Simulation summary

* gaseous [Zn(OtBu)2]2: PBE0-D3(BJ) shortest Zn-O bond length (center to ligand) 1.792 Å, longest Zn–O distance from central atom to ligand 1.974 Å, IAO partial charge of the central Zn atom 1.46 e, central-atom Zn charge from Bader charge analysis 1.28 e, d(M···M), M = central atom 2.880 Å
* gaseous Zn(acac)2⁻, doublet, anion of: bis(acetylacetonato)zinc: ωB97X-D3(BJ) shortest central atom–ligand distance d(Zn–O) 1.903 Å, longest Zn–O distance from the central atom to a ligand 2.033 Å, θ_min(O–Zn–O) 90 °, maximum bond angle θ(O-Zn-O) 115 °
* gaseous Zn(OH)(dmap), name: (1-dimethylamino-2-propoxo)(hydroxo)zinc: ωB97X-D3(BJ) shortest central atom–ligand distance d(Zn–O) 1.804 Å, longest Zn–O distance from the central atom to a ligand 1.836 Å, Zn–N interatomic distance 2.153 Å, smallest N–Zn–O valence angle 88 °, maximum N–Zn–O valence angle 110 °, angle between two Zn–O bonds 162 °
* zinc oxide in P63mc, no. 186, hexagonal wurtzite, tensile loading parallel to [2-1-10], cell otherwise free to deform: DFT (r2SCAN) shortest Zn–O bond length at peak stress among bonds present in the unstrained crystal 2 Å, maximum Zn–O bond length at peak stress (bonds as defined in the unstrained crystal) 2.03 Å